Calculations on the (100) InGaAlAs3 surface in Imm2, #44 (d_slab = 8.3 Å) with PBE+D3 yield a calculated smallest direct gap of 1.041 eV. Calculations on MoSSe in Cm, #8 with rSCAN yield a calculated smallest direct gap of 1.514 eV. With DFT (PBE), we obtain for the (100) orthorhombic ZnGeN2 surface in Pna2_1, #33 (d_slab = 13.8 Å) a calculated smallest direct gap of 0.991 eV. In the lab, bulk ZnGeN2 (Pna21) shows a band gap of 3.2 eV. Calculations on a (110) slab of HgSe (t ≈ 9 Å, outermost Se atoms replaced with Te) with DFT (PBEsol) yield a calculated smallest direct gap of 0.417 eV.